compound; space group; method; remark; ΔH_mix relative to CSi3 (P-4m2) and SnSi3 (P-4m2) [meV/atom]
SnCSi6; I212121, No. 24; r2SCAN-L; doubtful: it includes the strain energy of another functional's geometry; 55.46